DFT results

compound  space group  system  theory  remark  result
epsilon-Cu3Sn  Pmmn, No. 59  La at infinite dilution  r2SCAN  it replaces Sn  E_sol at the solubility limit 3.00 eV; ΔV 16.9 Å³ per solute atom
1T-VS2  P-3m1  dilute Al solute  r2SCAN+rVV10  it replaces V  E_sol at the solubility limit 0.82 eV; ΔV 0.9 Å³ per solute atom
Pd16S7  I-43m, No. 217  Mn at infinite dilution  r2SCAN  it replaces Pd  E_sol at the solubility limit -0.07 eV; ΔV 1.4 Å³ per solute atom; impurity moment μ_imp 4.2 Bohr magnetons
hP12-WB2  -  dilute tungsten-site scandium  r2SCAN  -  E_sol at the solubility limit 1.02 eV; ΔV 2.7 Å³ per solute atom